Computed values

compound  symmetry  functional  calculated least direct gap by G0W0 with spin-orbit coupling [eV]  calculated excess of the least direct gap over the band gap by G0W0 with spin-orbit coupling [eV]
CaMg2N2  P-3m1  G0W0@r2SCAN  3.77  0.00